[r²SCAN+rVV10] α-cristobalite SiO2(101) with a single-silanol density of 4.9 nm⁻², band of the Si-O stretch of OH bonded to Si (mixed with the motion of the slab's own bonds; the higher in wavenumber of 2 such; 2 modes per cell) at the reacting site after the step O-SiMe3* + SiH2Cl2 → O-SiH2Cl* + SiMe3Cl (earlier: SiMe3(NMe2) binds at O-H and loses NMe2 as HNMe2), 1.6 nm² surface cell (remark: such values missed their lab check in r2SCAN+rVV10; the product may have lower forms): harmonic wavenumber of the lowest mode in the band = 951 cm⁻¹, harmonic vibrational frequency of the band's highest mode = 959 cm⁻¹